We ran r2SCAN+rVV10 on a (121)-oriented surface of tetragonal Ag1 Al1 Sn1 Te4 in I-4 and found that its specific surface energy is 0.47 J/m^2. When cubic Co7 Nb8 O48 Sc1 Sr16 in Fm-3m is calculated with HSE06, the ρ is 5.93 g/cm3 and the formation energy with respect to competing phases is 6 meV atom⁻¹.